compound, symmetry, functional, remark, net moment [μB per atom]
Cs₂In₂O₃, "R32, No. 155", r2SCAN+rVV10, -, 0.00
KAgZnTe₂, "Pnma, No. 62", r2SCAN+rVV10, -, 0.00
Sr3Lu4O9, P2/m, r2SCAN0, -, 0.00
MnTiN₂, "P2/c, No. 13", r2SCAN, -, 0.00
Sc₂SnS₅, "C2/m, No. 12", r2SCAN, -, 0.00
MgCo₂B₂, "I4/mmm, No. 139", r2SCAN, -, 0.00
Sc₂PbB, "P6₃/mmc, No. 194", PBEsol, -, 0.00
Cu3TaTe4, Pc, r2SCAN, the magnetic order is undecided, 0.00
RuZnSn, "Fdd2, No. 43", r2SCAN, -, 0.00
TlSnAs₂, "R3̄m, No. 166", r2SCAN, -, 0.00
Sc18CO6N11, Pmm2, r2SCAN, -, 0.00
BeCN₂, "Pna2₁, No. 33", r2SCAN, -, 0.00